{"formula": "CdInAsS", "sg": "R3m", "xc": "r2SCAN + SOC", "remark": "The undoped crystal's own electrons and holes change the coefficient by 10 μV/K or more up to 10¹⁸ per cm³ at 600 K and up to 10¹⁹ at 900 K, and the second set's often at heavier doping and lower temperature too. Those values, of which some even have their sign reversed, hang on the gap, and on giving electrons and holes the same relaxation time. r2SCAN usually makes a gap too narrow. HSE06 gives these bands a gap of 0.80 eV", "undoped Seebeck coefficient (300 K) [μV/K]": -447, "undoped Seebeck coefficient (600 K) [μV/K]": -276, "undoped Seebeck coefficient (900 K) [μV/K]": -194}
{"formula": "FePSe", "sg": "P21/c", "xc": "r2SCAN + SOC", "remark": "The undoped crystal's own electrons and holes change the coefficient by 10 μV/K or more up to 10¹⁸ per cm³ at 300 K, up to 10²⁰ at 600 K and up to 10²⁰ at 900 K, and the second set's often at heavier doping and lower temperature too. Those values, of which some even have their sign reversed, hang on the gap, and on giving electrons and holes the same relaxation time. r2SCAN usually makes a gap too narrow. HSE06 gives these bands a gap of 0.94 eV", "undoped Seebeck coefficient (third, 300 K) [μV/K]": 128, "undoped Seebeck coefficient (third, 600 K) [μV/K]": 69, "undoped Seebeck coefficient (third, 900 K) [μV/K]": -54}
{"formula": "alpha-HoSF", "xc": "r2SCAN + SOC", "undoped Seebeck coefficient (a, 900 K) [μV/K]": -399, "undoped Seebeck coefficient (c, 900 K) [μV/K]": -774}
{"formula": "Zr2Ni2InSb", "sg": "I-42d", "xc": "HSE06 + SOC", "undoped Seebeck coefficient (300 K) [μV/K]": -388, "undoped Seebeck coefficient (600 K) [μV/K]": -232, "undoped Seebeck coefficient (900 K) [μV/K]": -188}